First-principles data

Calculations on the H-transfer step from adsorbed BHBr2 to the Mo(111) surface, BHBr2* → BBr2* + H* with r2SCAN+rVV10//rev-vdW-DF2 (remark: not checked against measurements) yield a reaction energy with each species adsorbed separately of 0.41 eV.